Simulation summary

* Ni single atom on defective free-standing 1H-MoTe2 monolayer with one missing Mo atom: rev-vdW-DF2 on r²SCAN+rVV10 geometries (remark: not checked against measurements; a trap on the path costs more to leave; assumes that the spin changes freely; this method shows no barrier at that structure) cross-layer diffusion barrier starting at the landing site -0.03 eV
* one Sn atom on suspended single-layer 1H-WSe2 with a vacancy cluster of one W plus its six nearest-neighbour Se atoms: r²SCAN+rVV10 (remark: not checked against measurements; the empty opening is metastable; the atom falls into the opening, which then holds it; leaving the opening costs more) cross-layer diffusion barrier starting at the landing site 0.00 eV
* one Na atom on free-standing graphene with a six-atom hole (one ring) whose 6 rim atoms each carry one F: HSE06+rVV10 on r²SCAN+rVV10 geometries (remark: not checked against measurements; leaving the opening costs more) cross-layer diffusion barrier starting at the landing site 0.23 eV
* single Al atom on freestanding monolayer h-BN with one B vacancy: rev-vdW-DF2 on r²SCAN+rVV10 geometries (remark: not checked against measurements; leaving the opening costs more) cross-layer diffusion barrier starting at the landing site 0.43 eV
* one Ni atom on a perfect, vacancy-free 1H-TaS2 ML sheet (freestanding): r²SCAN+rVV10 on rev-vdW-DF2 geometries (remark: not checked against measurements; assumes that the spin changes freely; noisy, as this method makes the sheet falsely magnetic) cross-layer diffusion barrier starting at the landing site 2.83 eV
* V adatom on a free-standing graphene sheet with a C monovacancy edged by 3 N dopants, one on each rim site: rev-vdW-DF2 on r²SCAN+rVV10 geometries (remark: not checked against measurements; leaving the opening costs more) cross-layer diffusion barrier starting at the landing site 2.27 eV
* single Ta atom on freestanding h-BN monolayer with a 21.8° tilt grain boundary of pentagon-heptagon (5-7) pairs containing N-N bonds: rev-vdW-DF2 on r²SCAN+rVV10 geometries (remark: not checked against measurements; a trap on the path costs more to leave; from below, a trap on the path costs more to leave) penetration barrier from above, relative to the landing site 0.92 eV, energy barrier for penetration through the sheet from below, measured from the landing site 1.16 eV
* one scandium atom on a free-standing, defect-free graphene sheet: RPBE on r²SCAN+rVV10 geometries (remark: not checked against measurements; assumes that the spin changes freely) cross-layer diffusion barrier starting at the landing site 6.65 eV
* one Fe atom on a substrate-free InSe single layer with an isolated Se vacancy in the uppermost Se plane: RPBE on r²SCAN+rVV10 geometries (remark: not checked against measurements; leaving the opening costs more) penetration barrier from above, relative to the landing site 0.96 eV, energy barrier for penetration through the sheet from below, measured from the landing site 0.61 eV, permeation barrier across the sheet, referenced to the lowest-energy site 2.01 eV
* single Co atom on freestanding pristine monolayer 1T-PtSe2: RPBE on r²SCAN+rVV10 geometries (remark: not checked against measurements) cross-layer diffusion barrier starting at the landing site 0.88 eV, permeation barrier across the sheet, referenced to the lowest-energy site 1.02 eV
* one Ir atom on free-standing monolayer 1H-TaS2 with one S vacancy in the upper face: r²SCAN+rVV10 on rev-vdW-DF2 geometries (remark: not checked against measurements; from below, a trap on the path costs more to leave; noisy, as this method makes the sheet falsely magnetic) penetration barrier from above, relative to the landing site 2.55 eV, energy barrier for penetration through the sheet from below, measured from the landing site 1.27 eV
* one Cu atom on a substrate-free 1H-NbS2 single layer with an isolated S vacancy in the upper atomic plane of S: rev-vdW-DF2 (remark: not checked against measurements) penetration barrier from above, relative to the landing site 2.24 eV, energy barrier for penetration through the sheet from below, measured from the landing site 2.16 eV